Simulation summary

1. H/Si(110) at a coverage of one H on every top-layer Si atom, etch step (*Si)(*SiH)2SiH + H2O(g) + NH3(g) → (*Si)(*SiH)2Si(OH) + H2(g) + NH3(g) (H2O replacing H, with NH3 as the proton's relay), 1.25 nm² slab model: rev-vdW-DF2//r2SCAN+rVV10 (remark: not checked against measurements) combined adsorption energy E_ads of both molecules in the pre-reaction complex (negative if favourable) -0.58 eV, ΔE (separated reactants → separated products) -0.61 eV, E(adsorbed products) − E(separated reactants) -0.71 eV, ΔE for desorbing both volatile reaction products 0.10 eV
2. α-cristobalite SiO₂(101) with 4.9 NH₂ per 100 Å², etch step (*O)SiF3 + HF(g) + HF(g) → *OH + HF(g) + SiF4(g) (HF breaking the last Si-O back bond, with a second HF as the proton's relay; once the site has reacted with 2 HF), 1.63 nm² slab model: r2SCAN+rVV10 (remark: not checked against measurements; a proton is already shared or passed in the adsorbed state; other bonds change too; the surface is metastable, as it has a lower form) combined adsorption energy E_ads of both molecules in the pre-reaction complex (negative if favourable) -1.71 eV
3. β-Si₃N₄(0001) slab covered with 6.0 F/nm² and 6.0 NH/nm², etch step (*N)2(*NH)SiF + HF(g) + NH3(g) → (*N)(*NH)SiF2 + *NH + NH3(g) (HF breaking the Si-N back bond (to *N), with NH3 as the proton's relay), 1.50 nm² slab model: HSE06-D3(BJ)//r2SCAN+rVV10 with a CCSD(T) cluster correction (remark: not checked against measurements) combined adsorption energy E_ads of both molecules in the pre-reaction complex (negative if favourable) -0.99 eV
4. F-terminated Ge(100)-(2×1) (one F per dimer atom), etch step (*Ge)2(*GeF)GeF + H2O(g) + H2O(g) → (*Ge)2(*GeF)Ge(OH) + HF(g) + H2O(g) (H2O replacing F, with a second H2O as the proton's relay), 1.28 nm² slab model: RPBE//r2SCAN+rVV10 (remark: not checked against measurements) combined adsorption energy E_ads of both molecules in the pre-reaction complex (negative if favourable) -0.34 eV, ΔE (separated reactants → separated products) 0.21 eV, E(adsorbed products) − E(separated reactants) -0.29 eV, ΔE for desorbing both volatile reaction products 0.51 eV